DFT results

At the r2SCAN level, GaSb (F-43m, cubic) (under [111] uniaxial tensile stress) shows an initial modulus of elasticity of 102 GPa.